With r2SCAN, we obtain for Cu3TaTe4 in P-43m a shear modulus of elasticity of 23 GPa and a Young's modulus E of 57 GPa.
With r2SCAN, we obtain for tetragonal Zr2Pd3Cd in P4/mmm a total magnetic moment per atom of 0.00 μB per atom.
Calculations on tetragonal Y4Pd3Ga16 in P4/mmm with PBEsol yield a B_0 of 93 GPa.
Calculations on cubic AcSb in Fm-3m with r2SCAN yield a heat of formation of -1.52 eV/atom.
With r²SCANh, we obtain for rhombohedral K2Ta4O11 in R-3c a theoretical electronic band gap of 4.71 eV.
Calculations on Sc2OsPb in Fm-3m with r2SCAN yield a total magnetic moment per atom of 0.00 μB per atom.
With r2SCAN, we obtain for orthorhombic V5B6 in Cmmm an intrinsic (phonon-limited) resistivity along the easy transport direction at 300 K of 10.92 μΩ cm.
Calculations on cubic Sc3Se3S in Pm-3m with r²SCAN+rVV10 yield a heat of formation of -1.94 eV/atom.